First-principles data

Co$_2$ZrSn (space group P6$_3$/mmc, No. 194) / r2SCAN meta-GGA / mean Bader charge on cobalt atoms: -0.68 e / mean Bader charge on zirconium atoms: 1.55 e / mean Bader charge on tin atoms: -0.18 e
C$_{10}$H$_{14}$MnN$_8$O$_2$ (space group P-1, No. 2) / r2SCAN+rVV10 / mean Bader charge on manganese atoms: 1.61 e / mean Bader charge on carbon atoms: 1.14 e / mean Bader charge on oxygen atoms: -1.27 e / mean Bader charge on nitrogen atoms: -1.43 e / mean Bader charge on hydrogen atoms: 0.07 e
MgMoSn4 (space group I4/mcm) / r2SCAN meta-GGA / mean Bader charge on magnesium atoms: 1.55 e / mean Bader charge on molybdenum atoms: -0.40 e / mean Bader charge on tin atoms: -0.29 e
TaNb$_4$C$_5$ (space group Immm, No. 71) / r2SCAN meta-GGA / mean Bader charge on tantalum atoms: 2.02 e / mean Bader charge on niobium atoms: 1.84 e / mean Bader charge on carbon atoms: -1.88 e
SrZnPF (space group P4/nmm, No. 129) / r2SCAN meta-GGA / mean Bader charge on strontium atoms: 1.62 e / mean Bader charge on zinc atoms: 0.60 e / mean Bader charge on phosphorus atoms: -1.35 e / mean Bader charge on fluorine atoms: -0.86 e
SrNiPd2Ga4 (space group R-3m) / r2SCAN meta-GGA / mean Bader charge on strontium atoms: 1.37 e / mean Bader charge on nickel atoms: -0.27 e / mean Bader charge on palladium atoms: -0.86 e / mean Bader charge on gallium atoms: 0.15 e
Sc$_6$SbAs$_2$Te$_3$ (space group C2/m, No. 12) / r2SCAN meta-GGA / mean Bader charge on scandium atoms: 1.59 e / mean Bader charge on antimony atoms: -1.66 e / mean Bader charge on arsenic atoms: -1.93 e / mean Bader charge on tellurium atoms: -1.35 e
La$_2$Au$_3$Sb (space group Pmm2, No. 25) / r2SCAN meta-GGA / mean Bader charge on lanthanum atoms: 1.68 e / mean Bader charge on gold atoms: -0.92 e / mean Bader charge on antimony atoms: -0.60 e
TiAg$_3$Au$_{12}$ (space group P4/mmm, No. 123) / r2SCAN meta-GGA / mean Bader charge on titanium atoms: 1.56 e / mean Bader charge on silver atoms: 0.29 e / mean Bader charge on gold atoms: -0.20 e
Hf$_3$SbS$_8$ (space group R-3m, No. 166) / r2SCAN+rVV10 / mean Bader charge on hafnium atoms: 2.25 e / mean Bader charge on antimony atoms: 1.54 e / mean Bader charge on sulfur atoms: -1.03 e
La$_3$Co$_2$Ga$_2$N$_3$ (space group I4/mmm, No. 139) / r2SCAN meta-GGA / mean Bader charge on lanthanum atoms: 1.76 e / mean Bader charge on cobalt atoms: -0.24 e / mean Bader charge on gallium atoms: 0.10 e / mean Bader charge on nitrogen atoms: -1.67 e
WPt$_6$Ag (space group P4/mmm, No. 123) / r2SCAN meta-GGA / mean Bader charge on tungsten atoms: 1.49 e / mean Bader charge on platinum atoms: -0.29 e / mean Bader charge on silver atoms: 0.27 e
Ti$_2$FeCu (space group Fm-3m, No. 225) / r2SCAN meta-GGA / mean Bader charge on titanium atoms: 1.24 e / mean Bader charge on iron atoms: -1.32 e / mean Bader charge on copper atoms: -1.16 e
Ba4AgSn3O12 (space group Im-3m) / r2SCAN meta-GGA / mean Bader charge on silver atoms: 1.42 e / mean Bader charge on barium atoms: 1.59 e / mean Bader charge on tin atoms: 2.57 e / mean Bader charge on oxygen atoms: -1.29 e
KSr(BH$_4$)$_3$ (space group Pna2$_1$, No. 33) / r2SCAN meta-GGA / mean Bader charge on potassium atoms: 0.89 e / mean Bader charge on strontium atoms: 1.63 e / mean Bader charge on boron atoms: 1.79 e / mean Bader charge on hydrogen atoms: -0.66 e
Ti$_4$FeGe$_3$ (space group I4/mcm, No. 140) / r2SCAN meta-GGA / mean Bader charge on titanium atoms: 1.13 e / mean Bader charge on iron atoms: 0.05 e / mean Bader charge on germanium atoms: -1.52 e